r²SCAN+rVV10 predicts that Cu(111) on Mo5Si3(101) (W5Si3 structure) has a contact angle of 25 degrees.
DFT-r2SCAN gives CrPd6Au2 [P42/mnm] a quadrupole coupling size (Au) of 69.3 MHz and a highest NQR line (Au) of 35.0 MHz.
r²SCAN with HSE06 band edges gives a vacant W site in Ag<sub>6</sub>W<sub>3</sub>O<sub>8</sub>(TeO<sub>3</sub>)<sub>4</sub> [C2/c, monoclinic] (site 8f at 0.16 0.31 0.34, in equilibrium with the phases into which the crystal would decompose) a formation energy with Fermi level at valence band top (charge -2) of 6.95 eV and a formation energy with Fermi level at valence band top (charge -6) of 14.19 eV.
DFT-r2SCAN predicts that Ca<sub>4</sub>IrPd [C2/c, monoclinic] has a field gradient Vzz (Ir) of -32.1 ×10²¹ V/m², a field gradient's asymmetry (Ir) of 0.23, a quadrupole coupling size (Ir) of 633 MHz and a highest NQR line (Ir) of 319 MHz.
r²SCAN+rVV10 shifted to the HSE06 gap gives 2H-lanthanum dibromide [P6<sub>3</sub>/mmc, hexagonal] a direct absorption at 589 nm of 11 per μm.
DFT-r2SCAN predicts that LaPt4Sn12 [Im-3] has a field gradient Vzz (Pt) of 6.70 ×10²¹ V/m² and a field gradient's asymmetry (Pt) of 0.00.
r²SCAN+rVV10 gives ZnInAlTeSe<sub>3</sub> [P1, triclinic] a rms displacement at 298 K (Al, a) of 0.105 Å, a rms displacement at 298 K (Al, b) of 0.106 Å, a rms displacement at 298 K (Al, c) of 0.105 Å, a rms displacement at 298 K (Te, a) of 0.104 Å, a rms displacement at 298 K (Te, b) of 0.106 Å and a rms displacement at 298 K (Te, c) of 0.109 Å.
DFT-r2SCAN gives Ba<sub>5</sub>Ge<sub>2</sub>Bi [I4/mcm, tetragonal] a band centre from the valence band top (filled shells, Ba 5p) of -14.33 eV, a band centre from the valence band top (filled shells, Ge 4s) of -7.55 eV and a band centre from the valence band top (filled shells, Ge 4p) of -1.36 eV.
DFT-r2SCAN predicts that Cu2Se3 [Fdd2] has a lowest plasmon of 18.37 eV and a width of hyperbolic range of 0.00 eV.
DFT-r2SCAN predicts that MgIrNbO<sub>6</sub> [P4<sub>2</sub>nm, tetragonal] has a quadrupole coupling size (Ir) of 493 MHz and a highest NQR line (Ir) of 249 MHz.
DFT-r2SCAN predicts that Mn<sub>2</sub>Co<sub>2</sub>Ir<sub>2</sub>GaAl [P-4m2, tetragonal] has a field gradient Vzz (Ir) of 4.25 ×10²¹ V/m² and a field gradient's asymmetry (Ir) of 0.11.
r²SCAN + SOC gives Sc<sub>5</sub>FeCu<sub>4</sub> [P4/mmm, tetragonal] an orbital moments (spins along c, Fe) of 0.057 μB.
DFT-r2SCAN predicts that the Mössbauer signal from 193Ir nuclei in HfNi<sub>2</sub>Ir [P4/mmm, tetragonal] has a quadrupole splitting (Ir) of -1.99 mm/s, a field gradient Vzz (Ir) of -12.9 ×10²¹ V/m² and a field gradient's asymmetry (Ir) of 0.00.
r²SCAN + SOC gives ZrNbCo<sub>2</sub> [P2<sub>1</sub>/m, monoclinic] a magnetic anisotropy constant of 0.24 MJ/m³ and a magnetic anisotropy energy of 0.046 meV per magnetic atom.
HSE06 + SOC predicts that holes in Ca2B2O5 [P212121] (remark: The holes are so heavy that they may hop rather than move in bands, which the calculation assumes) has a Seebeck coefficient at 300 K (doping 1e+18 per cm³) of 725 μV/K, a Seebeck coefficient at 300 K (doping 1e+19 per cm³) of 527 μV/K, a Seebeck coefficient at 300 K (doping 1e+20 per cm³) of 328 μV/K and a Seebeck coefficient at 300 K (doping 1e+21 per cm³) of 129 μV/K.
r²SCAN+rVV10 shifted to the HSE06 gap gives CuMgBr4 [C2/m] a direct absorption at 589 nm of 9.0 per μm.
DFT-r2SCAN gives Au<sub>2</sub>Pb [Fd-3m, cubic] a field gradient Vzz (Au) of -21.3 ×10²¹ V/m², a field gradient's asymmetry (Au) of 0.00, a quadrupole coupling size (Au) of 281 MHz and a highest NQR line (Au) of 141 MHz.
DFT-r2SCAN gives NiAuAs2 [P-3m1] a field gradient Vzz (Au) of -16.9 ×10²¹ V/m² and a field gradient's asymmetry (Au) of 0.00.
r²SCAN with HSE06 band edges gives Ti on Nb's site in fergusonite LaNbO4 [C2/c] (in the growth that favours it most) a formation energy with Fermi level in mid gap of 0.21 eV.
DFT-r2SCAN predicts that Nb14FeIr [P4/mmm] has a field gradient Vzz (Ir) of 2.47 ×10²¹ V/m², a field gradient's asymmetry (Ir) of 0.00, a quadrupole coupling size (Ir) of 48.8 MHz and a highest NQR line (Ir) of 24.4 MHz.
DFT-r2SCAN gives La<sub>2</sub>NiIr<sub>3</sub> [R-3m, rhombohedral] a field gradient Vzz (Ir) of -28.1 ×10²¹ V/m², a field gradient's asymmetry (Ir) of 0.44, a quadrupole coupling size (Ir) of 554 MHz and a highest NQR line (Ir) of 286 MHz.
r²SCAN+rVV10 shifted to the HSE06 gap predicts that C<sub>26</sub>H<sub>6</sub>F<sub>4</sub>N<sub>4</sub>S<sub>4</sub> [P-1, triclinic] has a refractive index at 589 nm of 1.24.
r²SCAN with HSE06 band edges gives a S-for-O substitution in tantala [Cm, monoclinic] (site 2a at 0.59 0 0.37, in the growth that favours it most) (remark: further charges may be stable) a formation energy with Fermi level at valence band top (charge 0) of 0.10 eV.
DFT-r2SCAN gives PaOsPO [P4/nmm, tetragonal] a field gradient Vzz (Os) of 2.77 ×10²¹ V/m², a field gradient's asymmetry (Os) of 0.00, a quadrupole coupling size (Os) of 57.5 MHz and a highest NQR line (Os) of 28.8 MHz.